Calculated properties

- Ca₃MgTe₂Se₂ in Pmm2: r2SCAN total (electronic + ionic) dielectric constant ε0 for screening of a point charge 15.6